First-principles data

Formula	Symmetry	Case	Functional	Remark	Result
β-Si3N4	P63/m	Zn on Si's site, in its lowest form at each charge	HSE06	not checked against measurements	algebraically smallest eigenvalue of Pij, the elastic dipole tensor, in the -2 charge state with EF at the valence-band edge (positive if the crystal expands) 11.1 eV; intermediate principal value of the force dipole tensor (elastic dipole, positive for dilation of the crystal) in the -2 charge state, EF at the valence band top 16.7 eV; maximum eigenvalue of the elastic dipole tensor Pij for q = -2 and EF = E_VBM (positive = expansive) 17.6 eV
H-transfer step from adsorbed CH₂CHOH to the Ir(111) surface, CH₂CHOH* → CH₂COH* + H*	-	-	RPBE//rev-vdW-DF2	not checked against measurements	ΔE_rxn (species adsorbed separately) -0.49 eV
isolated Sn atom on substrate-free 1H-TaS₂ single layer with a through-thickness S divacancy, one S atom missing from each face at the same lateral site	-	-	r2SCAN+rVV10 on rev-vdW-DF2 geometries	this method missed its lab check; noisy, as this method makes the sheet falsely magnetic	E_ads at the most favorable site, referenced to the isolated atom, positive for binding 3.86 eV; penetration transition-state energy vs. free atom -1.87 eV; relative energy of the deepest site (zero: adatom on pristine sheet) -0.33 eV; saddle-point energy for permeation through the sheet, relative to an adatom on the pristine sheet 1.67 eV
N_O defect in a-In-Ga-Zn-O with a cation ratio of In:Ga:Zn = 4:1:1	-	In–O bond distances of 2.04, 2.09 and 2.12 Å at this oxygen site before the defect is introduced	HISS	a learned potential made the glass; not checked against measurements, and a related check on crystals missed; a single hole may be bound too weakly; one site in one model	correlation energy U 1.13 eV